DFT results

crystal  space group  method  remark  ΔE_f [eV atom⁻¹]
MnAuNiIn intermetallic  #216  PBE  doubtful: it includes the strain energy of another functional's geometry  -0.07